{"formula": "reaction Ru(Me-amd)2(CO)2(g) + 10 N2O(g) → Ru(s) + 6 CO2(g) + 4 HCN(g) + 7 H2(g) + 10 N2(g)", "case": "Me-amd: N,N'-dimethylacetamidinate", "xc": "ωB97M(2) with measured sublimation enthalpies", "remark": "the same calculation in ωB97M-V missed its lab check", "reaction enthalpy at 298 K [eV]": -24.24}
{"formula": "reaction TiCl₄(g) + 4 SiH₂I₂(g) → TiSi₂(s) + 2 SiI₂(g) + 4 HCl(g) + 4 HI(g), per TiCl₄ consumed", "xc": "ωB97M-V with measured sublimation enthalpies and rev-vdW-DF2's formation energy of the solid", "remark": "this method missed its lab check", "reaction enthalpy at 298 K [eV]": 7.05}
{"formula": "reaction MoHCp(CO)3(g) → Mo(s) + 1/2 C2H4(g) + 2 C2H2(g) + 3 CO(g)", "xc": "ωB97M(2) with measured sublimation enthalpies", "remark": "the same calculation in ωB97M-V missed its lab check", "reaction enthalpy at 298 K [eV]": 5.49}
{"formula": "reaction Ir(C2H4)2Cp(g) + 5/2 CH3CH(CH3)OH(g) → Ir(s) + 5/2 CH3C(CH3)O(g) + 9/2 C2H4(g)", "xc": "ωB97M(2) with measured sublimation enthalpies", "remark": "the same calculation in ωB97M-V missed its lab check", "reaction enthalpy at 298 K [eV]": 2.39}
{"formula": "reaction Rh(hfac)(CO)2(g) + 4 O3(g) + 1/2 H2(g) → Rh(s) + CF3CHO(g) + CF2O(g) + 2 CO2(g) + 2 CO(g) + 4 O2(g) + HF(g)", "case": "hfac: hexafluoroacetylacetonate", "xc": "ωB97M-V with measured sublimation enthalpies", "remark": "this method missed its lab check", "reaction enthalpy at 298 K [eV]": -15.89}
{"formula": "reaction Pt(CH2CHCH2)2(g) + SiH2I2(g) → PtSi(s) + 2 CH3CHCH2(g) + I2(g)", "xc": "ωB97M(2) with measured sublimation enthalpies and rev-vdW-DF2's formation energy of the solid", "remark": "the same calculation in ωB97M-V missed its lab check", "reaction enthalpy at 298 K [eV]": -1.83}
{"formula": "the reaction RhH(PF3)4(g) + Al(N(CH3)2)3(g) → RhAl(s) + 4 PF3(g) + 3 CH3NCH2(g) + 2 H2(g)", "xc": "ωB97M(2) with measured sublimation enthalpies and rev-vdW-DF2's formation energy of the solid", "remark": "the same calculation in ωB97M-V missed its lab check", "reaction enthalpy at 298 K [eV]": 4.20}
{"formula": "reaction Co(tmeda)Cl2(g) + SiCl4(g) + 3 H2(g) → CoSi(s) + tmeda(g) + 6 HCl(g)", "case": "tmeda: tetramethylethylenediamine", "xc": "ωB97M-V with measured sublimation enthalpies and rev-vdW-DF2's formation energy of the solid", "remark": "this method missed its lab check", "reaction enthalpy at 298 K [eV]": 3.17}
{"formula": "reaction CoCp2(g) + 2 Al(CH3)2Cl(g) + 6 H2(g) → CoAl(s) + Al(CH3)Cl2(g) + 2 CH3CHCH2(g) + 2 C2H4(g) + CH3(g) + 2 CH4(g)", "xc": "ωB97M(2) with measured sublimation enthalpies and rev-vdW-DF2's formation energy of the solid", "remark": "the same calculation in ωB97M-V missed its lab check", "reaction enthalpy at 298 K [eV]": -0.82}
{"formula": "reaction MoH2Cp2(g) + 2 SiH3CH3(g) → MoSi2(s) + 6 C2H2(g) + 6 H2(g)", "xc": "ωB97M-V with measured sublimation enthalpies and rev-vdW-DF2's formation energy of the solid", "remark": "this method missed its lab check", "reaction enthalpy at 298 K [eV]": 11.17}
{"formula": "reaction 3 MoBr4(g) + 1/2 Si2Cl6(g) + 15/2 H2(g) → Mo3Si(s) + 12 HBr(g) + 3 HCl(g)", "xc": "ωB97M(2) with measured sublimation enthalpies and rev-vdW-DF2's formation energy of the solid", "remark": "the same calculation in ωB97M-V missed its lab check", "reaction enthalpy at 298 K [eV]": 1.28}
{"formula": "reaction 2 Co(acac)2(g) + 9 AlH3(N(CH3)3)(g) → Co2Al9(s) + 5 N(CH3)3(g) + 4 CH3CHCH2(g) + 4 C2H4(g) + 4 HCN(g) + 8 CO(g) + 47/2 H2(g)", "case": "acac: acetylacetonate", "xc": "ωB97M(2) with measured sublimation enthalpies and rev-vdW-DF2's formation energy of the solid", "remark": "the same calculation in ωB97M-V missed its lab check", "reaction enthalpy at 298 K [eV]": 14.80}
{"formula": "reaction Ti(C6H6)2(g) + 2 Al(CH3)2Cl(g) + 39/2 H2(g) → TiAl(s) + Al(CH3)Cl2(g) + 15 CH4(g)", "xc": "ωB97M(2) with measured sublimation enthalpies and rev-vdW-DF2's formation energy of the solid", "remark": "the same calculation in ωB97M-V missed its lab check", "reaction enthalpy at 298 K [eV]": -13.97}
{"formula": "reaction Cu(hfac)2(g) + 6 Al(CH3)2Cl(g) → CuAl(s) + 2 Al(hfac)(CH3)2(g) + 3 Al(CH3)Cl2(g) + 5 CH3(g)", "case": "hfac: hexafluoroacetylacetonate", "xc": "ωB97M-V with measured sublimation enthalpies and rev-vdW-DF2's formation energy of the solid", "remark": "this method missed its lab check", "reaction enthalpy at 298 K [eV]": 4.09}
{"formula": "reaction 21 AlH3(N(CH3)3)(g) + 2 RhF6(g) → Rh2Al9(s) + 12 AlF(g) + 21 N(CH3)3(g) + 63/2 H2(g)", "xc": "ωB97M-V with measured sublimation enthalpies and rev-vdW-DF2's formation energy of the solid", "remark": "this method missed its lab check", "reaction enthalpy at 298 K [eV]": -23.24}
{"formula": "the reaction 3 IrCp(CO)2(g) + 5/2 Si2H6(g) → Ir3Si5(s) + 3 CpH(g) + 6 CO(g) + 6 H2(g)", "xc": "CCSD(T) with measured sublimation enthalpies and rev-vdW-DF2's formation energy of the solid", "reaction enthalpy at 298 K [eV]": -3.78}